gas-phase electron–MgClI collision process yielding the MgCl⁺ fragment ion, a neutral I atom and 2 free electrons
functional: r2SCAN-D4//ωB97X-D3(BJ)
remark: not checked against measurements
0 K thermochemical threshold energy: 11.14 eV

gas-phase electron–ZrHCl3 collision process yielding the ZrCl3⁺ fragment ion, a neutral H atom and 2 free electrons
functional: PBE0-D3(BJ)//ωB97X-D3(BJ)
remark: not checked against measurements
0 K thermochemical threshold energy: 10.61 eV

the gas-phase ion-pair formation e⁻ + dmamp → CH2NMe2⁻ + Me2CO⁺ + e⁻, parent molecule: 1-dimethylamino-2-methyl-2-propoxyl radical
functional: PBE0-D3(BJ)//ωB97X-D3(BJ)
remark: not checked against measurements
0 K thermochemical threshold energy: 9.71 eV

electron-induced heterolytic cleavage AlF2 → AlF⁺ + F⁻ in the gas phase
functional: CCSD(T)//ωB97X-D3(BJ)
remark: not checked against measurements
0 K thermochemical threshold energy: 10.85 eV

the gas-phase ion-pair formation e⁻ + RhCl(CO)2 → Rh(CO)2⁺ + Cl⁻ + e⁻
functional: r2SCAN-D4//ωB97X-D3(BJ)
remark: not checked against measurements; a ground state's spin is unsure
0 K thermochemical threshold energy: 8.25 eV

the gas-phase dissociative electron attachment e⁻ + POBr3 → POBr2⁻ + Br
functional: B2GP-PLYP-D3(BJ)//ωB97X-D3(BJ)
remark: not checked against measurements
0 K thermochemical threshold energy: -0.97 eV

electron-induced heterolytic cleavage CaF2 → CaF⁺ + F⁻ in the gas phase
functional: ωB97M-V//ωB97X-D3(BJ)
remark: not checked against measurements
0 K thermochemical threshold energy: 8.43 eV

gas-phase EI fragmentation pathway PbF3 + e⁻ → PbF2 + F⁺ + 2e⁻
functional: ωB97M-V//ωB97X-D3(BJ)
remark: not checked against measurements
0 K thermochemical threshold energy: 18.87 eV